## InTa2 (I4/mmm), on the lattice of V2In
HSE results
lowest optical phonon at the zone centre (negative if imaginary): 191.3 cm⁻¹

## CuK4RbSb2 (R-3m)
PBEsol+D3 results
lowest optical phonon at the zone centre (negative if imaginary): 37.15 cm⁻¹